{"formula": "amorphous In-Ga-Zn oxide (In:Ga:Zn = 2:1:1)", "case": "O atom (neighbours Zn at 1.89 Å (which has 4 O), Zn at 1.96 Å (4 O), In at 2.09 Å (5 O), Zn at 2.19 Å (5 O); 2.5 Å from the defect) at an O vacancy (charge +2; the missing O was bonded to 3 In and 1 Zn; nearest metals In at 2.1 Å, In at 2.4 Å, Zn at 2.5 Å, In at 2.8 Å and Zn at 3.1 Å), 1 eV broadening, energy scale calibrated to ZnO's measured peak", "xc": "r2SCAN with half a core hole", "remark": "such values missed their lab check; a learned potential made the glass; includes a lasting rearrangement of the glass", "energy position of peak 5 of 5 in the O K-edge X-ray absorption near-edge structure [eV]": 546.8}
{"formula": "OH-terminated α-cristobalite SiO₂(101) bearing 4.9 single Si–OH groups per square nanometer", "case": "C atom (bonded to H, 2 C and Y; one of 12 alike) of intact adsorbed Y(MeCp)3, adsorbate coverage of 0.61 per nm²", "xc": "r2SCAN ΔSCF on r2SCAN+rVV10 geometries", "remark": "not checked against measurements", "core-level C 1s binding-energy shift (relative to C bonded to H, 2 C and Y in gaseous Y(MeCp)3, 1.41, 1.42 and 2.65 Å from its heavy neighbours) [eV]": -0.38, "initial-state part of the C 1s shift (relative to C bonded to H, 2 C and Y in gaseous Y(MeCp)3, 1.41, 1.42 and 2.65 Å from its heavy neighbours) [eV]": 0.17, "final-state (screening) part of the C 1s shift (relative to C bonded to H, 2 C and Y in gaseous Y(MeCp)3, 1.41, 1.42 and 2.65 Å from its heavy neighbours) [eV]": -0.55}
{"formula": "loss of one H atom from adsorbed CH₃C to the surface, forming CH₂C* and H*, on Si-terminated Mo₃Si(110)", "xc": "harmonic transition-state theory on r2SCAN+rVV10//rev-vdW-DF2", "remark": "the same calculation in rev-vdW-DF2 missed its lab check on barriers", "log₁₀ of the forward rate constant kf (s⁻¹) at 200 °C": 7.4, "log₁₀ of the forward rate constant kf (s⁻¹) at 300 °C": 8.2, "log₁₀ of the forward rate constant kf (s⁻¹) at 400 °C": 8.8, "log10 of the reverse reaction rate per site in s⁻¹ at unit coverages and 300 °C": 10.7}
{"formula": "a-InGaZnO₄", "case": "O atom (bonded to 3 In and 1 Ga; 3.19 Å from the defect) at interstitial H (charge +1; as a hydroxyl; nearest metals Zn at 2.3 Å, Zn at 2.3 Å, Zn at 2.5 Å, In at 2.6 Å and Ga at 2.9 Å)", "xc": "HSE06 on r2SCAN geometries", "remark": "such values missed their lab check; a learned potential made the glass", "¹⁷O QCC (C_Q) [MHz]": 2.11}
{"formula": "conversion of adsorbed Al(C₂H₅)₂ and adsorbed RhCl₃ into adsorbed Al(C₂H₅)₂Cl and adsorbed RhCl₂ on Al/Rh-terminated RhAl(110)", "xc": "r2SCAN+rVV10//rev-vdW-DF2", "remark": "the same calculation in rev-vdW-DF2 missed its lab check; no saddle, as the path falls straight to the products", "Ea along the proposed path (from separately adsorbed reactants) [eV]": 0.01}
{"formula": "clean Ir(111)", "case": "C atom (in CO; bonded to O, and to Ir of the surface) of reacted COS (split into CO (on Ir) and S (on Ir)), adsorbate coverage of 0.98 per nm²", "xc": "PBEsol ΔSCF on r2SCAN+rVV10 geometries", "remark": "not checked against measurements; other products may be lower", "C 1s BE shift (adsorbate-free surface WF added, ref. C bound to O and S in COS gas) [eV]": -3.44}
{"formula": "diamond cubic elemental silicon", "sg": "Fd3̄m, No. 227", "case": "arsenic–zinc complex (As_Si–Zn_Si), charge 0, spin 1/2, about Cs symmetry, nucleus: Si with 4 Si at 2.35 to 2.36 Å, 3.81 Å from the atom with the most spin, mean of 2 alike, the lower in isotropic coupling's size of 2 such", "xc": "PBEsol on HSE06 geometries", "N↑ − N↓ in the atom's Voronoi cell [electrons]": 0.014}
{"formula": "gaseous bis(acetylacetonato)nickel (Ni(acac)2)", "case": "C atom (bonded to H and 2 C; one of 2 alike), free molecule", "xc": "HSE06 ΔSCF on r2SCAN+rVV10 geometries", "remark": "its lab check passed, but lacked some of these elements", "C 1s XPS binding energy on the vacuum scale with single-line experimental calibration [eV]": 289.49, "XPS chemical shift of C 1s vs. C bonded to 4 H in CH₄(g) [eV]": -1.35}